a shorted capacitor of polar (Pca21) Hf0.5Zr0.5O2 (001) between RuAl(110) electrodes, 8 cation planes thick, ordered alloy, CsCl-type RuAl strained to fit the film, abrupt single-domain model, polarization counted from cubic fluorite, with 1 O removed for each outermost cation at its top interface, polarized away from the top interface, at the interface that the polarization points away from / r2SCAN+rVV10 (remark: not checked against measurements) / number of contacts per unit area between film Hf and electrode Ru atoms 7.6 per nm² / d_min(Hf_film–Ru_electrode) 2.64 Å / ⟨d⟩ of Hf(film)–Ru(electrode) contacts 3.01 Å / number of contacts per unit area between film Zr and electrode Ru atoms 7.6 per nm² / d_min(Zr_film–Ru_electrode) 2.69 Å / ⟨d⟩ of Zr(film)–Ru(electrode) contacts 3.05 Å
short-circuited Ru(0001)/Hf0.5Zr0.5O2(111)/Ru(0001) capacitor with a polar Pca2_1 film, 6 cation planes thick, ordered alloy, hcp Ru strained to fit the film, abrupt single-domain model, polarization counted from cubic fluorite, with Al in place of the metal of the electrode's first plane at its top interface, polarized away from the top interface, at the interface that the polarization points toward / r2SCAN+rVV10 (remark: not checked against measurements) / number of contacts per unit area between film Hf and electrode Ru atoms 13.3 per nm² / d_min(Hf_film–Ru_electrode) 2.96 Å / ⟨d⟩ of Hf(film)–Ru(electrode) contacts 3.26 Å